Computed values

Calculations on tricarbonyl(cycloheptatriene)molybdenum adsorbed on a full inhibitor layer of acetylacetone (enol) (bound by Hacac → C5H7O2* + ½ H2; 3.4 per nm²), less one molecule per cell, on pristine TiN(100) (A = 1.78 nm² per cell) with r2SCAN+rVV10 yield a shortest distance from the molecule's O to the surface's Ti of 2.20 Å, a height of the precursor's Mo above the undisturbed layer's top heavy atom of 0.3 Å and a net Bader charge of the adsorbed molecule of -0.60 e.